First-principles data

Formula; Symmetry; Functional; Remark; Result
Eu3Ga4Ge6; C2/m; r2SCAN; -; "mean net atomic charge of Eu from Bader analysis 1.30 e; mean net atomic charge of Ga from Bader analysis 0.09 e; mean net atomic charge of Ge from Bader analysis -0.71 e"
Li6CrCl8; I4/mmm; r²SCAN+U; -; "energy separation between the spin-up and spin-down valence band maxima 2.75 eV; energy of the other spin channel's band edge above the conduction band minimum 2.05 eV"
Na3Cm2(BO3)3; Amm2; r2SCAN; -; conduction-band effective mass 0.56 m_e
ScZr6In; P4/mmm; r2SCAN; metallic, and in good metals electrons carry most of the heat; "ratio of bulk modulus to shear modulus 2.09; speed of longitudinal sound waves 4.80 km s⁻¹; transverse acoustic velocity 2.60 km s⁻¹; Debye sound velocity v_D 2.90 km s⁻¹; Debye temperature 304 K; κ_min 0.69 W/(m·K)"